DFT results

When monoclinic P21/c ZrO2 doped with 6.25% Si on the cation sites (-3% biaxial strain relative to the polar phase's (001) plane, lowest-energy orientation for this phase, one Zr30Si2O64 SQS cell) is calculated with r²SCAN (remark: not checked against measurements), the minimum pseudocubic lattice parameter is 4.908 Å, the intermediate-length cell edge in the pseudocubic setting is 5.168 Å and the length of the longest pseudocubic cell edge is 5.441 Å.
We ran r²SCAN on antipolar orthorhombic (Pbca) HfO2 with Ce on 12.5% of the cation sites, with the dopants filling adjacent cation planes in turn, normal to the polar phase's a axis (Hf28Ce4O64 supercell, cell shape and volume relaxed to zero stress) and found that its minimum pseudocubic lattice parameter is 5.063 Å, its intermediate-length cell edge in the pseudocubic setting is 5.110 Å and its length of the longest pseudocubic cell edge is 5.277 Å.
When antipolar Pbca Hf0.5Zr0.5O2 co-doped with 6.25% V on the cation sublattice and 3.12% N on the anion sublattice (no applied stress, one SQS realization with cell contents Hf15Zr15V2O62N2) is calculated with r²SCAN (remark: not checked against measurements), the minimum pseudocubic lattice parameter is 5.009 Å, the intermediate-length cell edge in the pseudocubic setting is 5.071 Å and the length of the longest pseudocubic cell edge is 5.231 Å.
We ran GGA-PBEsol on the P21/c monoclinic phase of ZrO2 with Mg dopants at 3.12% of cation sites and charge-neutralizing O vacancies at 1.56% of sites (no applied stress, one SQS realization with cell contents Zr31MgO63) (remark: not checked against measurements) and found that its minimum pseudocubic lattice parameter is 5.134 Å, its intermediate-length cell edge in the pseudocubic setting is 5.196 Å and its length of the longest pseudocubic cell edge is 5.299 Å.